Calculated properties

When a Si dangling bond (backed by two Si and one O) with added F (charge 0; at the Si/SiO2 interface at the channel's lower face; nearest its centre are Si at 0.8 Å, F at 0.8 Å and O at 2.0 Å) in a stack of HfO₂/SiO₂ on silicon(001) (model 2) is calculated with PBEsol on HSE06 geometries (remark: atoms' shifts narrowly missed their lab check; one small model of the interface), the initial-state O 1s binding energy shift due to the defect, for a single atom 4.4 Å from the defect centre is 0.02 eV and the initial-state Si 2p binding energy shift due to the defect, for a single atom 4.4 Å from the defect centre is 0.00 eV.